Simulation summary

compound & system & method & remark & result \\
\hline
AlAs (F-43m) with Se on 3.12% of the As sites (6.8×10²⁰ cm⁻³) & periodic array of neutral dopants, at the undoped r2SCAN lattice & r2SCAN & the same calculation in HSE06 missed its lab check & change from spin-orbit coupling in the optical effective mass (undoped host with as many electrons in rigid bands) 0.0 % \\
amorphous In-Ga-Zn-O (In:Ga:Zn = 1:3:6) & Ga atom (neighbours O at 1.80, 1.86 and 1.87 Å; nearest metal Zn at 2.62 Å; 2.28 Å from the defect) with the most spin in its sphere at an O vacancy holding one H (charge 0; as H on metal; the missing O was bonded to 2 Ga and 2 Zn; nearest metals Zn at 2.0 Å, Zn at 2.1 Å, Ga at 2.1 Å, Ga at 2.3 Å and Zn at 3.1 Å) & HSE06 on r²SCAN geometries & a learned potential made the glass; this form is never the stable one in HSE06 & net s spin on the atom (in its PAW sphere) 0.078 electrons; net p spin on the atom (in its PAW sphere) 0.110 electrons; net d spin on the atom (in its PAW sphere) 0.014 electrons \\
elementary step Ti(CH$_{3}$)Cl$_{3}$* → Ti(CH$_{2}$)Cl$_{3}$* + H* on Al$_{3}$Ti(110) (Al termination) with C$_{2}$H$_{5}$ pre-adsorbed at 5.7 per nm² & 1.4 nm² cell & r²SCAN+rVV10//rev-vdW-DF2 & the same calculation in rev-vdW-DF2 missed its lab check on clean surfaces' barriers; an adsorbed state may be short-lived; the layer rearranges into a higher form than its reference, and a lower one may exist; a lower path may have been missed & activation barrier from the adsorbed reactant 1.95 eV \\
amorphous InZnO_x (In/Zn = 5/1) & O atom (neighbours In at 2.07 Å (which has 5 O), In at 2.07 Å (5 O), In at 2.14 Å (5 O)), defect-free, quenched sample 2, 1 eV broadening, energy scale calibrated to ZnO's measured peak & r²SCAN with half a core hole & not checked against measurements; a learned potential made the glass & peak cross-section of the O K-edge absorption (1st of 3 peaks) 1.06 Mb; peak cross-section of the O K-edge absorption (2nd of 3 peaks) 0.98 Mb; peak cross-section of the O K-edge absorption (3rd of 3 peaks) 0.51 Mb \\